Computed values

r2SCAN meta-GGA predicts that WCrIr2 [I4/mmm] has a mean Bader charge on tungsten atoms of 0.97 e, a mean Bader charge on chromium atoms of 0.90 e and a mean Bader charge on iridium atoms of -0.93 e.

r2SCAN+rVV10 gives Ba2Rh2SnSi [P4mm] a mean Bader charge on barium atoms of 0.98 e, a mean Bader charge on rhodium atoms of -0.90 e, a mean Bader charge on tin atoms of -0.31 e and a mean Bader charge on silicon atoms of 0.16 e.

r2SCAN meta-GGA predicts that N4 Sc1 Y2 Zr1 [P2/m] has a mean Bader charge on yttrium atoms of 1.87 e, a mean Bader charge on scandium atoms of 1.85 e, a mean Bader charge on zirconium atoms of 2.19 e and a mean Bader charge on nitrogen atoms of -1.94 e.

r2SCAN meta-GGA predicts that Mo3 Na1 O10 Rb1 [Pnma] has a mean Bader charge on rubidium atoms of 0.92 e, a mean Bader charge on sodium atoms of 0.90 e, a mean Bader charge on molybdenum atoms of 2.79 e and a mean Bader charge on oxygen atoms of -1.02 e.

r2SCAN meta-GGA predicts that Ca2 Ge6 Sr1 [P6/mmm] has a mean Bader charge on strontium atoms of 1.36 e, a mean Bader charge on calcium atoms of 1.41 e and a mean Bader charge on germanium atoms of -0.70 e.

r2SCAN+U predicts that La3CoAl2O9 [P-3m1] has a mean Bader charge on lanthanum atoms of 2.16 e, a mean Bader charge on cobalt atoms of 1.53 e, a mean Bader charge on aluminum atoms of 2.60 e and a mean Bader charge on oxygen atoms of -1.47 e.

r2SCAN meta-GGA gives Ru1 Sr1 Zn3 [Pm3̄m] a mean Bader charge on strontium atoms of 1.45 e, a mean Bader charge on ruthenium atoms of -0.97 e and a mean Bader charge on zinc atoms of -0.16 e.

r2SCAN meta-GGA gives Ga2 Ni1 Rh1 [P4/mmm] a mean Bader charge on nickel atoms of -0.23 e, a mean Bader charge on rhodium atoms of -0.75 e and a mean Bader charge on gallium atoms of 0.49 e.

r2SCAN+rVV10 predicts that Cs1 Rh1 Se3 U1 [Cmcm] has a mean Bader charge on cesium atoms of 0.79 e, a mean Bader charge on rhodium atoms of -0.13 e, a mean Bader charge on uranium atoms of 1.84 e and a mean Bader charge on selenium atoms of -0.83 e.

r2SCAN meta-GGA predicts that F6 Pd1 Rb2 [Fm3̄m] has a mean Bader charge on rubidium atoms of 0.92 e, a mean Bader charge on palladium atoms of 1.85 e and a mean Bader charge on fluorine atoms of -0.62 e.

r2SCAN+rVV10 predicts that As1 Ge2 Te3 Y6 [C2/m] has a mean Bader charge on yttrium atoms of 1.74 e, a mean Bader charge on germanium atoms of -2.13 e, a mean Bader charge on arsenic atoms of -1.93 e and a mean Bader charge on tellurium atoms of -1.42 e.

r2SCAN meta-GGA predicts that As2 Ca1 O6 Pb2 [C2/m] has a mean Bader charge on calcium atoms of 1.62 e, a mean Bader charge on lead atoms of 1.35 e, a mean Bader charge on arsenic atoms of 1.67 e and a mean Bader charge on oxygen atoms of -1.28 e.

r2SCAN+U predicts that Cs2Mn(SO4)F3 [P21/c] has a mean Bader charge on cesium atoms of 0.93 e, a mean Bader charge on manganese atoms of 2.01 e, a mean Bader charge on sulfur atoms of 4.06 e, a mean Bader charge on oxygen atoms of -1.42 e and a mean Bader charge on fluorine atoms of -0.75 e.

r2SCAN meta-GGA gives BaAgZn3 [Fmm2] a mean Bader charge on barium atoms of 1.24 e, a mean Bader charge on silver atoms of -0.65 e and a mean Bader charge on zinc atoms of -0.20 e.

r2SCAN+rVV10 gives C₆H₁₈Cl₂CoN₁₈O₄ [P1] a mean Bader charge on cobalt atoms of 1.16 e, a mean Bader charge on carbon atoms of 1.34 e, a mean Bader charge on oxygen atoms of -1.06 e, a mean Bader charge on nitrogen atoms of -0.82 e, a mean Bader charge on hydrogen atoms of 0.40 e and a mean Bader charge on chlorine atoms of 1.28 e.

r2SCAN+rVV10 gives Cu1 La1 S1 Te1 [R3̄m] a mean Bader charge on lanthanum atoms of 1.84 e, a mean Bader charge on copper atoms of 0.26 e, a mean Bader charge on tellurium atoms of -0.85 e and a mean Bader charge on sulfur atoms of -1.24 e.

r2SCAN+rVV10 gives Cs2 Pu1 Te6 U2 [C2/m] a mean Bader charge on cesium atoms of 0.79 e, a mean Bader charge on uranium atoms of 1.77 e, a mean Bader charge on plutonium atoms of 1.61 e and a mean Bader charge on tellurium atoms of -1.12 e.

r2SCAN meta-GGA gives Ba2 Ge1 Ir1 Pt1 [P4/nmm] a mean Bader charge on barium atoms of 1.22 e, a mean Bader charge on iridium atoms of -0.82 e, a mean Bader charge on platinum atoms of -1.48 e and a mean Bader charge on germanium atoms of -0.13 e.

r2SCAN meta-GGA predicts that Li2PbSiSe4 [Cm] has a mean Bader charge on lithium atoms of 0.89 e, a mean Bader charge on lead atoms of 1.03 e, a mean Bader charge on silicon atoms of 2.26 e and a mean Bader charge on selenium atoms of -1.27 e.

r2SCAN+U predicts that RbBaMnO4 [Pnma] has a mean Bader charge on rubidium atoms of 0.85 e, a mean Bader charge on barium atoms of 1.64 e, a mean Bader charge on manganese atoms of 1.93 e and a mean Bader charge on oxygen atoms of -1.11 e.

r2SCAN meta-GGA gives CuNi5Te8 [F-43m] a mean Bader charge on copper atoms of 0.14 e, a mean Bader charge on nickel atoms of 0.10 e and a mean Bader charge on tellurium atoms of -0.08 e.

r2SCAN meta-GGA gives Al3 Ga2 Sc1 [C2/c] a mean Bader charge on scandium atoms of 1.36 e, a mean Bader charge on gallium atoms of -1.07 e and a mean Bader charge on aluminum atoms of 0.26 e.

r2SCAN meta-GGA predicts that Eu4 Mg1 O12 Ti3 [P1̄] has a mean Bader charge on europium atoms of 1.88 e, a mean Bader charge on magnesium atoms of 1.75 e, a mean Bader charge on titanium atoms of 2.32 e and a mean Bader charge on oxygen atoms of -1.35 e.

r2SCAN meta-GGA predicts that Ir1 Mo2 Ta3 [P4/mmm] has a mean Bader charge on tantalum atoms of 0.89 e, a mean Bader charge on molybdenum atoms of -0.55 e and a mean Bader charge on iridium atoms of -1.57 e.

r2SCAN+rVV10 predicts that Bi3 Rb1 S5 [Pnma] has a mean Bader charge on rubidium atoms of 0.83 e, a mean Bader charge on bismuth atoms of 1.35 e and a mean Bader charge on sulfur atoms of -0.98 e.

r2SCAN meta-GGA gives Mo1 Ta2 Ti4 [P1̄] a mean Bader charge on titanium atoms of 0.65 e, a mean Bader charge on tantalum atoms of -0.69 e and a mean Bader charge on molybdenum atoms of -1.23 e.

r2SCAN+rVV10 gives ErCo(CN)6·4H2O [Cmcm] a mean Bader charge on erbium atoms of 2.32 e, a mean Bader charge on cobalt atoms of 1.01 e, a mean Bader charge on carbon atoms of 0.92 e, a mean Bader charge on oxygen atoms of -1.25 e, a mean Bader charge on nitrogen atoms of -1.49 e and a mean Bader charge on hydrogen atoms of 0.63 e.

r2SCAN meta-GGA gives Dy1 Ni1 Si2 [Cmcm] a mean Bader charge on dysprosium atoms of 1.59 e, a mean Bader charge on nickel atoms of -1.00 e and a mean Bader charge on silicon atoms of -0.29 e.

r2SCAN meta-GGA gives Co1 Fe1 Ir1 Rh1 [Pmmm] a mean Bader charge on iron atoms of 0.77 e, a mean Bader charge on cobalt atoms of 0.44 e, a mean Bader charge on rhodium atoms of -0.43 e and a mean Bader charge on iridium atoms of -0.78 e.

r2SCAN+rVV10 gives C₈H₂₀N₄P₂S₂ [P2₁/c] a mean Bader charge on carbon atoms of -0.23 e, a mean Bader charge on hydrogen atoms of 0.10 e, a mean Bader charge on phosphorus atoms of 2.89 e, a mean Bader charge on nitrogen atoms of -0.96 e and a mean Bader charge on sulfur atoms of -1.11 e.

r2SCAN meta-GGA gives Al2 Pd3 Y1 [P6₃/mmc] a mean Bader charge on yttrium atoms of 1.81 e, a mean Bader charge on palladium atoms of -1.69 e and a mean Bader charge on aluminum atoms of 1.63 e.

r2SCAN meta-GGA predicts that Cu3Au-type Ni₃Pt has a mean Bader charge on nickel atoms of 0.23 e and a mean Bader charge on platinum atoms of -0.70 e.